Simulation summary

Calculations on K₆Ni₅F₂₄ [R-3m] with r²SCAN+U yield an enthalpy of formation of -2.21 eV atom⁻¹.

Calculations on Ba2Mn3O8 [C2/m] with r²SCAN yield a maximum local moment m_max of 2.51 Bohr magnetons, a μ_0M_s of 0.00 T and a FM stabilisation energy against the most favourable competing order of -25 meV per magnetic atom.

With HSE06, we obtain for ordered Rb₀.₅K₀.₅NO₃ [R3m] a computed lowest direct bandgap of 5.16 eV.

With r²SCAN, we obtain for Ac₂CoAlO₆ [Fm-3m] a magnetization M of 0.00 μB per atom.

Calculations on NiHAsO₄·H₂O [Cmc2₁] with r²SCAN+U yield a maximum local moment m_max of 1.72 Bohr magnetons, a μ_0M_s of 0.00 T and a FM stabilisation energy against the most favourable competing order of -8 meV per magnetic atom.

Calculations on Pb4O3I2 [C222] with GGA-PBE yield a volume per atom of 26.9 Å3/atom.

Calculations on Zr9Be8Si4Te3 [Cm] with r²SCAN yield a magnetization M of 0.00 μB per atom.

With HSE06, we obtain for K3VS4 [I-43m] a computed energy gap of 2.48 eV.

Calculations on Fe(SO4)F [C2/c] with r²SCAN yield a computed energy gap of 2.09 eV.

Calculations on Ba₃Pd₂O₇ [I4/mmm] with r²SCAN yield a crystallographic density Dx of 6.96 g/cm3, a cohesion energy of 4.63 eV atom⁻¹ and an electronic density of states at the Fermi level N(EF) of 0.56 per eV per atom.

With r²SCAN+U, we obtain for Cs₃NiCoO₅ [P1] a magnetization M of 0.10 μB per atom.

With a fit to the RPA's screening (on r²SCAN's bands), we obtain for K2As [R-3m] a screening wavenumber of 1.06 Å⁻¹.